First-principles data

When the initial uptake of tetrakis(ethylmethylamido)hafnium with no inhibitor on Si(100)-(2×1), with one NH2 and one H on each dimer, and every NH2 on the same side of the row versus amorphous SiO2 with 4.1 OH per nm² (precursor at 10 Pa) is calculated with transition-state theory on r2SCAN+rVV10 (no better than guessing on published processes) (remark: this method missed its lab check on sticking probabilities; first steps on ideal surfaces, not a film's selectivity; one patch of a glass that a learned potential made; the slab has a lower form; this approach missed its lab check on selectivity; uptake on SiO2 may be too high), the log10 of the uptake rate on nitrided Si over that on SiO2 at 150 °C is -1.3, the log10 of the uptake rate on nitrided Si over that on SiO2 at 250 °C is -2.8 and the log10 of the uptake rate on nitrided Si over that on SiO2 at 350 °C is -3.7.